Calculated properties

With PET-MAD-S 1.6+D3(BJ) (machine-learned potential), we obtain for 2H-WSe2 (space group P63/mmc) (+1% biaxial strain in the (0001) plane) a min. optical phonon freq. at Γ (imag. as negative) of 13.09 1/cm.